DFT results

mTASK gives C12H10Cl2HgN2O4 in P-1 (under 0.5 GPa) a calculated Eg of 3.3 eV.
MACE-MPA-0 (machine-learned potential) gives NOTa in C2/m (biaxially strained by +1.6% in the (100) plane, cell otherwise fixed) an energy difference ΔE with respect to the unstrained lattice of 10.08 meV atom⁻¹ and a mean in-plane stress (negative in compression) of 7.077 GPa.
AM05 predicts that Hg3Mg3Se4Te2 in P3m1 has a volume of 30 Å³ per atom.
r2SCAN predicts that Au6HfPd in C2 has an E_f of -0.3 eV/atom.